First-principles data

PBEsol on HSE06 geometries predicts that Mo at the Zr position in monoclinic zirconium(IV) oxide (space group P21/c) (charge +1, spin 1/2, about C1 symmetry, nucleus: Zr with 7 O at 2.03 to 2.28 Å, 3.32 Å from the atom with the most spin) (remark: hardly checked against measurements for such a metal; the isotropic part is numerically unsure by about 3 MHz; the isotropic part lacks core polarization) has a ⁹¹Zr isotropic hyperfine coupling constant of -6.22 MHz. r2SCAN on HSE06 geometries predicts that the H–Ti complex (H_i–Ti_Hf) in hafnium zirconate (space group Pc) (polar orthorhombic phase, Hf and Zr in alternate (001) planes, charge 0, spin 1/2, about C1 symmetry, nucleus: Zr with 7 O at 2.04 to 2.26 Å, 3.33 Å from the atom with the most spin) (remark: hardly checked against measurements for such a metal; the isotropic part is numerically unsure by about 3 MHz; the isotropic part lacks core polarization; in a test radical the isotropic part was over 25% off the all-electron value) has a ⁹¹Zr isotropic hyperfine coupling constant of -3.88 MHz.